With DFT (r2SCAN), we obtain for hexagonal Ti$_{5}$Nb$_{5}$Ge$_{6}$ (space group P$\bar{6}$, No. 174) a V/N of 16 Å³/atom.